Within MACE-MPA-0 (machine-learned potential), ordered HgS$_{0.5}$Se$_{0.5}$ [No. 156] (+2.4% biaxial strain in the (0001) plane, other dimensions held) is found to have a minimum optical phonon frequency ω$_{min}$ at the Γ point (imaginary modes negative) of 25.55 cm-1. Ni$_2$PdPt [No. 166] was studied in PET-OMat-S (machine-learned potential), where its minimum optical phonon frequency ω$_{min}$ at the Γ point (imaginary modes negative) equals 62.24 cm-1. BaAlSi [P-6m2] (-1.5% biaxial strain in the (0001) plane, other dimensions held) was studied in AM05, where its minimum optical phonon frequency ω$_{min}$ at the Γ point (imaginary modes negative) equals 112.7 cm-1. CdCl$_2$ [No. 166] (+3% shear strain between [0001] and [1-100]) was studied in MACE-MPA-0+D3(BJ) (machine-learned potential), where its minimum optical phonon frequency ω$_{min}$ at the Γ point (imaginary modes negative) equals 118.4 cm-1. Na3As-type Rb3As [P63/mmc] (-2% biaxial strain in the (0001) plane) was studied in PBE, where its minimum optical phonon frequency ω$_{min}$ at the Γ point (imaginary modes negative) equals 36.46 cm-1. Within GFN1-xTB (tight binding), 2H-AsIn (+2.4% biaxial strain in the (11-20) plane, other dimensions held) is found to have a minimum optical phonon frequency ω$_{min}$ at the Γ point (imaginary modes negative) of 26.89 cm-1. KO$_2$STa [No. 99] was studied in PET-OMat-S (machine-learned potential), where its minimum optical phonon frequency ω$_{min}$ at the Γ point (imaginary modes negative) equals 113.3 cm-1. Within MACE-MPA-0 (machine-learned potential), Hg$_3$O$_5$Si [No. 129] is found to have a minimum optical phonon frequency ω$_{min}$ at the Γ point (imaginary modes negative) of -139.3 cm-1. Within PBE, half-Heusler ScPdSb [F-43m] (+2.25% biaxial strain in the (110) plane) is found to have a minimum optical phonon frequency ω$_{min}$ at the Γ point (imaginary modes negative) of 148.9 cm-1. O$_6$PbSnSrTi [No. 123] was studied in SevenNet-0 (machine-learned potential), where its minimum optical phonon frequency ω$_{min}$ at the Γ point (imaginary modes negative) equals -218.8 cm-1. Within Tersoff (force field), GeSi3 [P3m1] (+2.4% biaxial strain in the (0001) plane, other dimensions held) is found to have a minimum optical phonon frequency ω$_{min}$ at the Γ point (imaginary modes negative) of 140.6 cm-1. Within PBE, Ge$_2$HfO$_6$Ti [No. 225] is found to have a minimum optical phonon frequency ω$_{min}$ at the Γ point (imaginary modes negative) of -249.6 cm-1. Within PET-MAD-S 1.6 (machine-learned potential), ordered W$_{0.5}$Mo$_{0.5}$N [No. 187] (+1% biaxial strain in the (0001) plane) is found to have a minimum optical phonon frequency ω$_{min}$ at the Γ point (imaginary modes negative) of 87.84 cm-1. LiCrAsI [P3m1] was studied in PBE, where its minimum optical phonon frequency ω$_{min}$ at the Γ point (imaginary modes negative) equals 80.93 cm-1. AgCuSn [No. 139] was studied in PET-OMAD-S (machine-learned potential), where its minimum optical phonon frequency ω$_{min}$ at the Γ point (imaginary modes negative) equals 59.71 cm-1. Within PBEsol, Ge$_2$O$_8$SiSn [No. 5] is found to have a minimum optical phonon frequency ω$_{min}$ at the Γ point (imaginary modes negative) of 73.32 cm-1, a mean high-frequency relative permittivity of 2.950 and a directionally averaged long-wavelength refractive index of 1.718. diamond (C) (+1% biaxial strain in the (001) plane) was studied in PBEsol, where its minimum optical phonon frequency ω$_{min}$ at the Γ point (imaginary modes negative) equals 1281 cm-1. A free-standing 2D crystal of BrHg$_2$P was studied in WC, where its minimum optical phonon frequency ω$_{min}$ at the Γ point (imaginary modes negative) equals 21.42 cm-1. GeSi3O8 [Pmmm] (+2.25% shear strain between [001] and [100]) was studied in SevenNet-l3i5 (machine-learned potential), where its minimum optical phonon frequency ω$_{min}$ at the Γ point (imaginary modes negative) equals 191.2 cm-1. Within SevenNet-0 (machine-learned potential), Bi2FeScO6 [P4/mmm] is found to have a minimum optical phonon frequency ω$_{min}$ at the Γ point (imaginary modes negative) of -203.1 cm-1. vacancy-ordered double perovskite Cs$_2$I$_6$Pd (-1% uniaxial strain along [110]) was studied in MACE-MPA-0 (machine-learned potential), where its minimum optical phonon frequency ω$_{min}$ at the Γ point (imaginary modes negative) equals 23.18 cm-1. Within GFN1-xTB (tight binding), N$_8$Si$_5$Zr [No. 6] is found to have a minimum optical phonon frequency ω$_{min}$ at the Γ point (imaginary modes negative) of 65.00 cm-1. AlGa$_3$In$_2$P$_6$ [No. 8] was studied in PET-MAD-S 1.6 (machine-learned potential), where its minimum optical phonon frequency ω$_{min}$ at the Γ point (imaginary modes negative) equals 58.34 cm-1. Within PBE, AgCrSe$_2$ [No. 160] (+1% biaxial strain in the (0001) plane, other dimensions held) is found to have a minimum optical phonon frequency ω$_{min}$ at the Γ point (imaginary modes negative) of 39.27 cm-1. ordered Si$_{2.5}$Ge$_{0.5}$Sb$_4$ [No. 6] was studied in PET-OMat-S (machine-learned potential), where its minimum optical phonon frequency ω$_{min}$ at the Γ point (imaginary modes negative) equals -49.51 cm-1. Al$_2$CoCu [No. 225] was studied in PBEsol, where its minimum optical phonon frequency ω$_{min}$ at the Γ point (imaginary modes negative) equals 159.1 cm-1. Within MACE-MPA-0 (machine-learned potential), Nb$_2$O$_6$SnSr [No. 123] is found to have a minimum optical phonon frequency ω$_{min}$ at the Γ point (imaginary modes negative) of -58.96 cm-1. Within SevenNet-l3i5 (machine-learned potential), YScGa4N6 [Cm] is found to have a minimum optical phonon frequency ω$_{min}$ at the Γ point (imaginary modes negative) of 122.0 cm-1. TiSe [P63/mmc] (+2.4% biaxial strain in the (0001) plane) was studied in SevenNet-l3i5 (machine-learned potential), where its minimum optical phonon frequency ω$_{min}$ at the Γ point (imaginary modes negative) equals 152.7 cm-1. Within MACE-MPA-0+D3(BJ) (machine-learned potential), GaN$_6$Y$_5$ [No. 187] is found to have a minimum optical phonon frequency ω$_{min}$ at the Γ point (imaginary modes negative) of 87.54 cm-1. S$_5$Se$_2$Zn$_7$ [No. 119] was studied in PBE+D3, where its minimum optical phonon frequency ω$_{min}$ at the Γ point (imaginary modes negative) equals 49.75 cm-1. A sheet of VO2 was studied in PBE, where its minimum optical phonon frequency ω$_{min}$ at the Γ point (imaginary modes negative) equals 279.7 cm-1.